Calculated properties

Task: estimate the r²SCAN result for Nb2O5(111) [C2/c, no. 15] (on: cation).
Answer: adsorption energy of NH3 on a metal or metalloid ion -1.57 eV

Task: estimate the r²SCAN result for Dy5Mo(BO3)6(0001) [P-3, no. 147] (on: cation).
Answer: adsorption energy of NH3 on a metal or metalloid ion -1.28 eV

Q: What does r²SCAN give for SrTa2O6(001) [P4/mmm, no. 123] (on: cation)?
A: The adsorption energy of NH3 on a metal or metalloid ion is -1.97 eV.

Q: What does r²SCAN+U give for CrTiTaO6(11-2) [Pc, no. 7]?
A: The adsorption energy of NH3 on a metal or metalloid ion is -1.82 eV.